compound & system & theory & remark & result \\
\hline
(0001) face of graphite & one impact of a neutral 42 eV Ar atom, incident along the normal, on a line that passes 0.08 Å from C at the top and 1.36 Å from C at the top, slab at 0 K & r2SCAN molecular dynamics & one trajectory, not a mean & final kinetic energy of the remaining atoms after 264 fs 13.15 eV; ΔPE at the last time step (264 fs) 12.12 eV; accumulated damping loss E_damp to the surrounding solid at the last time step (t = 264 fs) 10.53 eV \\
bare W(100) surface & one impact of a neutral 15 eV He atom, incident along the normal, on a line that passes 0.90 Å from W at the top and 1.31 Å from W 1.5 Å below the top, slab at 0 K & r2SCAN molecular dynamics & one trajectory, not a mean & final kinetic energy of the remaining atoms after 106 fs 0.28 eV; ΔPE at the last time step (106 fs) 0.56 eV; accumulated damping loss E_damp to the surrounding solid at the last time step (t = 106 fs) 0.04 eV \\